Simulation summary

* rhombohedral Mg2Be2As2Te (space group R-3m), H(i) defect: r²SCAN, against HSE06's band edges defect donor level below the conduction band edge 0.94 eV, acceptor ionization energy 0.30 eV, energy separation between the deepest defect level and the nearest band edge 0.30 eV, ΔE_form(H_i, q = +1) at the VBM 1.56 eV
* hexagonal beryllium nitride, Cu(i) defect: r²SCAN, against HSE06's band edges defect donor level below the conduction band edge 0.23 eV, energy separation between the deepest defect level and the nearest band edge 0.79 eV